Calculated properties

With r2SCAN+rVV10, we obtain for Ag2In2GeSe6 (Cc, #9) a hydrogenic donor binding energy of 18.3 meV, an effective donor Bohr radius a_D of 34.1 Å and an ε_static (point-charge screening) of 11.6.
Calculations on chalcopyrite MgSnAs2 (I-42d, #122) with r2SCAN+rVV10 yield a hydrogenic donor binding energy of 9.0 meV, an effective donor Bohr radius a_D of 67.2 Å and an ε_static (point-charge screening) of 12.0.